Simulation summary

| Formula | Space group | Method | Result |
|---|---|---|---|
| InAlTeO6 | P-31c | DFT-HSE06 | calculated least direct gap 4.15 eV; calculated band gap with spin-orbit coupling 4.02 eV |
| trigonal BaSr2Mg2Cu2As2P2 | P-31m, #162 | DFT-HSE06 | calculated least direct gap 1.58 eV; density 4.49 g/cm³ |
| rhombohedral Al2(CN2)3 | R-3c, #167 | DFT-HSE06 | calculated least direct gap 4.25 eV; density 2.46 g/cm³; energy above competing phases 134 meV/atom |
| monoclinic Sr2YRuO6 | P2_1/c, #14 | DFT-HSE06 | calculated least direct gap 2.56 eV |
| tetragonal MgAl2GeP4 | I-4, #82 | DFT-HSE06 | calculated least direct gap 2.12 eV; calculated band gap with spin-orbit coupling 1.95 eV |
| NaSnI3 | Pnma | DFT-HSE06 | calculated least direct gap 1.76 eV; calculated band gap with spin-orbit coupling 1.48 eV; density 4.37 g/cm³; energy above competing phases 40 meV/atom |
| ScInSe2 | R-3m | DFT-HSE06 | calculated least direct gap 1.46 eV |
| monoclinic Ca2HfGeO6 | P2_1/c, #14 | DFT-HSE06 | calculated least direct gap 6.40 eV; calculated band gap with spin-orbit coupling 6.27 eV |